With DFT (r2SCAN), we obtain for the (010) surface of MgZr3Pt2PdIn2 (space group Amm2) (13.1 Å film) a γ_surf of 1.7 J/m2.
With SevenNet-l3i5 (machine-learned potential), we obtain for rhombohedral V₂CS (space group R-3m) a C44 of 100.9 GPa, an isotropic Poisson ratio (VRH) of 0.337, a polycrystalline longitudinal sound velocity of 7.564 km/s, a polycrystalline transverse sound velocity of 3.755 km/s and a ΘD (elastic) of 560.0 K.
Calculations on tetragonal intermetallic Mn₄Al₃Zn (space group I4/mmm) with MACE-MPA-0 (machine-learned potential) yield an enthalpy of formation of -0.2 eV/atom.
Calculations on orthorhombic ordered AlP₀.₅Sb₀.₅ (space group Pmc2₁) with LAK (remark: doubtful: it includes the strain energy of another functional's geometry) yield an enthalpy of formation of -0.4 eV/atom.
With DFT-PBEsol, we obtain for a neutral Se vacancy (site 1 of 3) in Ba2HfSe4 (space group P21/m) (28-atom cell) a theoretical largest energy gap near the Fermi level of 1.692 eV and a theoretical E_LUMO − E_HOMO of 0.236 eV.
With DFT-PBEsol, we obtain for substitutional Cu on the Pd site (site 2 of 4) in tetragonal intermetallic Fe₂Pd₉Bi (space group P4/mmm) (on 1 of 18 sublattice sites) an electronic density of states near the Fermi level (within about 0.4 eV) of 0.849 states/eV per atom, a spin polarization near the Fermi level of -46.28 %, a net spin magnetisation per cell of 17.52 Bohr magnetons and a highest spin moment of any atom of 3.373 Bohr magnetons.
With TASK, we obtain for a nanosheet of rhombohedral TaS₂H (space group R3m) (4 layers thick) a theoretical band gap Eg of 2.7 eV.
With SCAN, we obtain for Sr2SnRuO6 (space group C2/m) (remark: doubtful: it includes the strain energy of another functional's geometry) an enthalpy of formation of -2.2 eV/atom.
Calculations on P substituting for O (site 5 of 5) in PbZrO3 (space group Pbam) (1 in 24) with DFT-PBEsol yield a theoretical largest energy gap near the Fermi level of 1.388 eV and a theoretical E_LUMO − E_HOMO of 0.000 eV.
With DFT (r2SCAN), we obtain for the (101) surface of CuAl6 (space group I4/mmm) (8.4 Å film) a mean nearest-neighbour distance of 2.637 Å, a separation of the film's two opposite outermost atomic planes of 7.705 Å and a shortest interatomic distance of 2.486 Å.
Calculations on the (010) surface plane of orthorhombic intermetallic V₂FePt₃ (space group Cmmm) (22.6 Å thin film) with r2SCAN+rVV10 (remark: not the ground state; doubtful) yield a total magnetic moment per atom of 0.6 Bohr magnetons per atom.
Calculations on monoclinic sulfur(VI) oxide (space group P2₁/c) with DD-PBE0 yield a theoretical largest energy gap near the Fermi level of 10.03 eV and a theoretical E_LUMO − E_HOMO of 10.03 eV.
Calculations on a neutral N vacancy in TaMo2N3 (space group P-31m) (36-atom cell) with DFT (r2SCAN) (remark: doubtful: the average over energy may be far from the value at the Fermi level itself, and can even change the other way) yield an electronic density of states near the Fermi level (within about 0.4 eV) of 0.394 states/eV per atom.
Calculations on a (100)-oriented slab of intermetallic TiCo₂Al (ca. 9 Å thick, in the ordered crystal's own setting) with DFT-PBEsol (remark: doubtful: the cells may be in different spin or electronic states, so their differences needn't come from the stated change) yield a work function Φ of 4.5 eV.
Calculations on a neutral vacancy on the B sublattice in trigonal scandium niobium boride (ScNb₂B₆) (space group P-31m) (54 atoms per supercell, pure elements as reference) with r2SCAN+SOC yield an E_f of 1.7 eV.
With MACE-MPA-0 (machine-learned potential), we obtain for orthorhombic intermetallic Fe₄Co₃NiPt₄ (space group Imm2) an enthalpy of formation of -0.1 eV/atom.
With HSE12s, we obtain for cubic manganese aluminum (space group Pm-3m) an electronic density of states near the Fermi level (within about 0.4 eV) of 0.290 states/eV per atom, a spin polarization near the Fermi level of -45.30 % and a highest spin moment of any atom of 3.745 Bohr magnetons. Experiment gives MnAl (τ, P4/mmm) an ordered moment of 1.94 μB (for Mn).
With SOGGA, we obtain for monoclinic ordered Pb₄SnSe₃Te₁.₅S₀.₅ (space group Pm) an atomic volume of 29 Å³/atom.
With DFT-PBEsol, we obtain for Cd5HgSe6 (space group P31m) a GH of 14.63 GPa, a modulus of elasticity (Hill average) of 40.12 GPa, a mixing energy relative to CdSe and HgSe in the P63mc structure of 2.305 meV/atom, an isotropic Poisson ratio (VRH) of 0.371, a polycrystalline longitudinal sound velocity of 3.444 km/s and a polycrystalline transverse sound velocity of 1.558 km/s.
Calculations on Hg2Zn3Se2S2Te (space group Pm) with PET-OMAD-S (machine-learned potential) yield an atomic volume of 25 Å³/atom.
With PET-OMat-S (machine-learned potential), we obtain for tetragonal ordered MgS₀.₅Te₀.₅ (space group I-42d) a GH of 15.95 GPa, a modulus of elasticity (Hill average) of 42.77 GPa, a C11 of 57.34 GPa, a C12 of 38.62 GPa, a C13 of 38.32 GPa and a C33 of 58.05 GPa.
With SCAN, we obtain for cubic intermetallic ScTiMn₄ (space group F-43m) (remark: doubtful) an electronic density of states near the Fermi level (within about 0.4 eV) of 0.754 states/eV per atom, a spin polarization near the Fermi level of 10.02 % and a highest spin moment of any atom of 1.293 Bohr magnetons.
Calculations on Nb5Ge (space group Cmmm) with DFT-PBEsol yield a ΘD (elastic) of 265.4 K.
With MACE-MPA-0 (machine-learned potential), we obtain for a neutral vacancy on the Y sublattice in tetragonal intermetallic Mg₂YPd₃ (space group P4/mmm) (24 atoms per supercell, pure elements as reference) an E_f of 2.6 eV.